Computed values

## Zn3HgTeSe3 (space group Pm, monoclinic)
PBEsol results
cell volume per atom: 25.1 Å³ per atom

## AuTa (space group P4/nmm, tetragonal)
r2SCAN results
lowest q = 0 optical phonon frequency ν_opt (minus sign if imaginary): 86.80 cm-1

## BNbO4 (space group F-43m), +2% biaxial strain in the (001) plane
LDA results
average high-frequency dielectric constant: 2.871
long-wavelength index of refraction (isotropic average): 1.694
linear birefringence (e-ray index minus o-ray index): -0.036

## ZrAuCd2 (space group P4/mmm)
SCAN results
cell volume per atom: 19.8 Å³ per atom

## Ag3Ni2 (space group R-3m, rhombohedral)
PET-OMat-S (machine-learned potential) results
bulk modulus B_0: 122 GPa

## Y2CBr2 (space group R-3m, rhombohedral)
LDA results
ΔE_f: -1.58 eV per atom

## TiZr3O (space group Pm-3m, cubic)
rSCAN results
remark: doubtful: it includes the strain energy of another functional's geometry
ΔE_f: -1.19 eV per atom

## TiAl3-type InPd3 (space group I4/mmm, tetragonal), pressure: 2.5 GPa
r2SCAN results
cell volume per atom: 15.7 Å³ per atom